Simulation summary

According to r2SCAN, In2AlP3 in I4/mmm has a DOS within ~0.2 eV of E_F of 0.411 states/eV per atom. At the vdW-DF-cx level, Ti3Ru5 in P4/mmm shows a DOS within ~0.2 eV of E_F of 0.878 states/eV per atom. At the PBEsol level, Ti4NbCu3 in P4/mmm shows a DOS within ~0.2 eV of E_F of 1.141 states/eV per atom, a spin polarisation near the Fermi level of 1.06 % and a maximum site-projected spin moment of 0.588 Bohr magnetons. At the WC level, Ge2Si2C in Imm2 shows a DOS within ~0.2 eV of E_F of 0.096 states/eV per atom.